| Crystal | Symmetry | Case | measured | Functional | Remark | Result |
|---|---|---|---|---|---|---|
| NiGe (nickel monogermanide) | P213 | - | - | DFT-r2SCAN | - | bulk elastic modulus 150 GPa |
| Ag2CdI4 | P-42m | - | - | r2SCAN+D3(BJ)-ATM | - | E_f -0.66 eV atom⁻¹ |
| BaAu2SiTe3Se | P1 | +0.8% uniaxial strain along [100] | - | DFT-r2SCAN | - | lowest q = 0 optical phonon frequency ν_opt (minus sign if imaginary) 18.72 1/cm |
| C6Si5Zr | R3 | - | - | PET-OMAD-S (machine-learned potential) | - | bulk elastic modulus 193 GPa |
| MgCN2 (magnesium carbodiimide) | R-3m | - | formation enthalpy = -61 kcal/mol (298 K) | RPA@r2SCAN | - | E_f -0.67 eV atom⁻¹ |
| BiSbTe2Br2 | Pm | on the lattice of BiSbTe2I2 | - | rVV10 | - | computed lowest direct bandgap 0.920 eV |
| Mg2SeTe3Zn2 | P-4m2 | - | - | DFT (LDA) | - | computed E_g 1.55 eV |
| Al3CaFe2 | P4/mmm | at the lattice parameters of CaRu2Al3 | - | DFT-PBEsol | - | computed E_g 0.00 eV |
| AuBaGe2In | I4mm | at the lattice parameters of BaAuAlGe2 | - | DFT-PBEsol | - | density of states N(E) averaged over approximately E_F ± 0.2 eV 0.331 states/eV per atom; direction-averaged ω_p 5.441 eV; intraband plasma frequency ω_p (E ∥ ab) 5.979 eV; ω_p ∥ c 4.160 eV; ρ_0λ averaged over transport directions 15.86 10⁻¹⁶ Ω m²; in-plane ρ_0 × λ (⊥ c) 13.45 10⁻¹⁶ Ω m² |
| CdPb3Se4 | C2/m | -1.5% (010) biaxial strain | - | DFT-HSE06 | doubtful: the k-points may have missed a band edge, or a crossing of bands | computed E_g 1.26 eV |
| In2MnSc3 | P4/mmm | - | - | DFT-PBEsol | - | E_f -0.33 eV atom⁻¹ |
| CuSr2Zn | R3m | +1.2% [11-20] uniaxial strain | - | DFT-PBEsol | without LO-TO splitting | ω_max(Γ) 178 1/cm |
| As2MgZn2 | P-3m1 | - | - | DFT-HSE06 | - | electron effective mass m* 0.17 m₀ |
| Au2SiTe4Zn | I-42m | - | - | MGGAC | - | computed E_g 0.51 eV |
| GeSn | R-3m | at 2 gigapascals | - | DFT-HSE06 | - | density of states N(E) averaged over approximately E_F ± 0.2 eV 0.101 states/eV per atom |
| C2Ge2Ti3V | P3m1 | - | - | MACE-MPA-0 (machine-learned potential) | without LO-TO splitting | ω_max(Γ) 601 1/cm |
| ClCsHRb | R3m | - | - | r2SCAN+D3(BJ)-ATM | - | computed E_g 3.67 eV |
| H2HfSe | R3m | -1.5% (0001) biaxial strain | - | DD-r2SCANH | - | computed lowest direct bandgap 1.291 eV |
| Pb3Zr2HfO9 | P3m1 | - | - | SevenNet-0+D3(BJ) (machine-learned potential) | - | lowest q = 0 optical phonon frequency ν_opt (minus sign if imaginary) -43.38 1/cm |
| K2NiO2S2Sr2 | I4/mmm | at the lattice parameters of Sr2K2NiO2Se2 | - | DFT-r2SCAN | - | computed E_g 0.00 eV |
| BKLi2P2 | I4/mmm | - | - | DFT-PBEsol | - | bulk elastic modulus 31 GPa |
| CaI4Tl2 | C2/m | -1.2% [010] uniaxial strain | - | DFT-PBEsol | doubtful | volume per atom 40.3 Å³ per atom |
| Ti3AuN2 | P63/mmc | - | - | DFT-PBEsol | - | bulk elastic modulus 216 GPa |
| In2BiP | P-4m2 | - | - | DFT-PBEsol | - | isotropic aggregate V_S 1.722 km s⁻¹; Θ_D (elastic) 182.6 K |